Formula; Method; Remark; Result
orthorhombic CaCl2(010)/hexagonal MoS2(0001) heterojunction, lattice match 2; r2SCAN+rVV10 with HSE06 band edges; -; "valence band lineup (CaCl2 measured from MoS2) -3.05 eV; conduction band lineup (CaCl2 measured from MoS2) 2.55 eV"
ThO2(110) (fluorite structure)–Cu(111) interface; r2SCAN+rVV10; this method failed a lab check: a work of adhesion's change between two substrates; "work of separation 0.950 J m⁻²; W_ad (capped at 2γ_metal) 0.952 J m⁻²; equilibrium wetting angle θ_eq 119 °"